Computed values

* Bi2Sb2S3 (R-3m, no. 166), (10-11) surface plane: r2SCAN+rVV10 (remark: perhaps lowered by a distortion) surface energy 0.48 J/m2
* Cu3SiTe4 (I-42m, no. 121), (112) surface plane: r2SCAN+rVV10 surface energy 0.62 J/m2
* TiWP2 (Imm2, no. 44), (112) surface plane: DFT (r2SCAN) surface energy 2.11 J/m2
* Co3Ga2Sn2 (Immm, no. 71), (114) surface plane: DFT (r2SCAN) surface energy 1.07 J/m2
* Mg2SnGeN4 (Pc, no. 7), (010) surface plane: DFT (r2SCAN) surface energy 1.77 J/m2
* AcNiGa3 (I4mm, no. 107), (112) surface plane, without spin polarization: DFT (r2SCAN) surface energy 1.06 J/m2
* KAg9Al2 (I41/amd, no. 141), (100) surface plane: DFT (r2SCAN) surface energy 0.80 J/m2
* SiPN3 (P21, no. 4), (100) surface plane: DFT (r2SCAN) surface energy 1.72 J/m2
* Zr5Sn4 (P63/mcm, no. 193), (11-20) surface plane: DFT (r2SCAN) surface energy 1.54 J/m2
* ZnRh2O4 (Fd-3m), (111) surface: DFT (r2SCAN) (remark: may be polar) surface energy 1.82 J/m2
* BaSrTi2O6 (P4/mmm, no. 123), (101) surface plane: r2SCAN+U surface energy 1.25 J/m2
* Y2TeSe (R3m, no. 160), (01-18) surface plane: DFT (r2SCAN) surface energy 0.83 J/m2
* MnGa2F6 (C2/c, no. 15), (30-1) surface plane: r2SCAN+U surface energy 0.52 J/m2
* NaGaTe2 (I4/mcm, no. 140), (110) surface plane: r2SCAN+rVV10 surface energy 0.29 J/m2
* Li2AgSb (F-43m, no. 216), (331) surface plane: DFT (r2SCAN) (remark: may be polar) surface energy 0.55 J/m2
* Li3CuV4O12 (C2, no. 5), (100) surface plane: DFT (r2SCAN) (remark: perhaps lowered by a distortion) surface energy 0.64 J/m2
* HfZrO4 (P21, no. 4), (111) surface plane: DFT (r2SCAN) surface energy 1.39 J/m2
* Ta6Mo5Mn (Immm, no. 71), (123) surface plane: DFT (r2SCAN) surface energy 2.81 J/m2
* MnFeSi2 (P21), (210) surface: DFT (r2SCAN) surface energy 1.91 J/m2
* Na2Zn2O3 (P43212, no. 96), (102) surface plane: DFT (r2SCAN) surface energy 0.90 J/m2
* chalcopyrite CdSnAs2 (I-42d), (100) surface: DFT (r2SCAN) surface energy 0.61 J/m2
* tetragonal tungsten bronze Ba3Nb5O15, (101) surface plane: DFT (r2SCAN) surface energy 1.03 J/m2
* CaIn3 (Pm-3m, no. 221), (111) surface plane: DFT (r2SCAN) surface energy 0.59 J/m2
* GdBi3Fe4O12 (Pm, no. 6), (010) surface plane: r2SCAN+U surface energy 0.77 J/m2
* YPd2B (P6222), (20-21) surface: DFT (r2SCAN) surface energy 1.74 J/m2
* Ti2CoNi (P4/mmm, no. 123), (103) surface plane: DFT (r2SCAN) surface energy 2.23 J/m2
* orthorhombic SrH2, (102) surface plane: r2SCAN+rVV10 surface energy 0.61 J/m2
* VCoB3 (Cmcm), (151) surface, no spin: DFT (r2SCAN) surface energy 2.74 J/m2
* TcP3 (Pnma), (100) surface: DFT (r2SCAN) (remark: may be polar) surface energy 1.55 J/m2
* Sr4V4O11 (Pm), (010) surface: DFT (r2SCAN) surface energy 1.08 J/m2
* Sc3AsTe3 (I4132, no. 214), (110) surface plane: r2SCAN+rVV10 surface energy 0.68 J/m2
* CaP (P-62m, no. 189), (11-21) surface plane: r2SCAN+rVV10 (remark: may be polar) surface energy 1.10 J/m2